At the r²SCAN + SOC level, p-type carriers in monoclinic ordered Sr0.5Ca0.5S3 (C2) shows a thermopower at 300 K for a doping level of 1e+18 cm⁻³ of 462 uV/K, a thermopower at 300 K for a doping level of 1e+19 cm⁻³ of 268 uV/K, a thermopower at 300 K for a doping level of 1e+20 cm⁻³ of 103 uV/K and a thermopower at 300 K for a doping level of 1e+21 cm⁻³ of 27 uV/K. At the r²SCAN + SOC level, negative charge carriers (e⁻) in cubic ordered In0.25Ga0.75Sb (P-43m) (remark: The undoped crystal's own electrons and holes change the coefficient by 10 μV/K or more up to 10¹⁸ per cm³ at 600 K and up to 10¹⁹ at 900 K, and the second set's often at heavier doping and lower temperature too. Those values hang on the gap, and on giving electrons and holes the same relaxation time. r2SCAN can close a real gap) shows a thermopower at 300 K for a doping level of 1e+18 cm⁻³ of -67 uV/K, a thermopower at 300 K for a doping level of 1e+19 cm⁻³ of -81 uV/K and a thermopower at 300 K for a doping level of 1e+20 cm⁻³ of -71 uV/K. At the r²SCAN + SOC level, holes in BaVO2(AsO4) (P21/c) shows a thermopower at 300 K for a doping level of 1e+18 cm⁻³ of 707 uV/K, a thermopower at 300 K for a doping level of 1e+19 cm⁻³ of 509 uV/K, a thermopower at 300 K for a doping level of 1e+20 cm⁻³ of 311 uV/K and a thermopower at 300 K for a doping level of 1e+21 cm⁻³ of 115 uV/K. According to HSE06 + SOC, holes in NaLaMgWO6 (C2/m) has a thermopower at 300 K for a doping level of 1e+18 cm⁻³ of 734 uV/K, a thermopower at 300 K for a doping level of 1e+19 cm⁻³ of 536 uV/K, a thermopower at 300 K for a doping level of 1e+20 cm⁻³ of 339 uV/K and a thermopower at 300 K for a doping level of 1e+21 cm⁻³ of 152 uV/K. According to r²SCAN + SOC, p-type carriers in tetragonal Zn2SnSiAs4 (I-42m) (remark: The undoped crystal's own electrons and holes change the coefficient by 10 μV/K or more up to 10¹⁹ per cm³ at 600 K and up to 10¹⁹ at 900 K, and the second set's often at heavier doping and lower temperature too. Those values, of which some even have their sign reversed, hang on the gap, and on giving electrons and holes the same relaxation time. r2SCAN usually makes a gap too narrow. HSE06 gives these bands a gap of 0.69 eV) has a thermopower at 300 K for a doping level of 1e+18 cm⁻³ of 391 uV/K, a thermopower at 300 K for a doping level of 1e+19 cm⁻³ of 230 uV/K, a thermopower at 300 K for a doping level of 1e+20 cm⁻³ of 107 uV/K and a thermopower at 300 K for a doping level of 1e+21 cm⁻³ of 41 uV/K. At the r²SCAN + SOC level, p-type carriers in orthorhombic rubidium hypophosphite (Pnma) (remark: The holes are so heavy that they may hop rather than move in bands, which the calculation assumes) shows a thermopower at 300 K for a doping level of 1e+18 cm⁻³ of 778 uV/K, a thermopower at 300 K for a doping level of 1e+19 cm⁻³ of 580 uV/K, a thermopower at 300 K for a doping level of 1e+20 cm⁻³ of 381 uV/K and a thermopower at 300 K for a doping level of 1e+21 cm⁻³ of 180 uV/K. According to r²SCAN + SOC, electrons in AsSeI (P21/c) has a thermopower at 300 K for a doping level of 1e+18 cm⁻³ of -514 uV/K, a thermopower at 300 K for a doping level of 1e+19 cm⁻³ of -319 uV/K, a thermopower at 300 K for a doping level of 1e+20 cm⁻³ of -151 uV/K and a thermopower at 300 K for a doping level of 1e+21 cm⁻³ of -51 uV/K. At the HSE level, p-type carriers in monoclinic Bi14Mo5O36 (C2) (remark: The holes are so heavy that they may hop rather than move in bands, which the calculation assumes) shows a thermopower at 300 K for a doping level of 1e+18 cm⁻³ of 753 uV/K, a thermopower at 300 K for a doping level of 1e+19 cm⁻³ of 555 uV/K, a thermopower at 300 K for a doping level of 1e+20 cm⁻³ of 356 uV/K and a thermopower at 300 K for a doping level of 1e+21 cm⁻³ of 156 uV/K.